Compound	Symmetry	System	Functional	Remark	Result
YBS3O12	C2/c, #15	native yttrium interstitial	r²SCAN with HSE06 band edges	-	transition level above valence band (+3/+1) 2.76 eV; transition level below conduction band (+3/+1) 4.81 eV; transition level above valence band (-2/-3) 6.92 eV; transition level below conduction band (-2/-3) 0.65 eV
SiB3	Imma	Al on Si's site, site 8h at 0 0.15 0.0	r²SCAN with HSE06 band edges	further charges may be stable	transition level above valence band (0/-1) 1.22 eV; transition level below conduction band (0/-1) 0.96 eV
GaZn2O2N	Cmc2_1, #36	nitrogen-site carbon	r²SCAN with HSE06 band edges	-	transition level above valence band (+1/0) 0.82 eV; transition level below conduction band (+1/0) 1.82 eV; transition level above valence band (0/-1) 1.84 eV; transition level below conduction band (0/-1) 0.79 eV
monoclinic HfO2	P21/c	C on O's site next to Ta on Hf's site	DFT-HSE06	C_O–Ta_Hf(+7) may not be converged; the host may rearrange around C_O–Ta_Hf(+5); C_O–Ta_Hf(+5) may not be converged	transition level above valence band (+7/+5) 1.49 eV; transition level below conduction band (+7/+5) 4.20 eV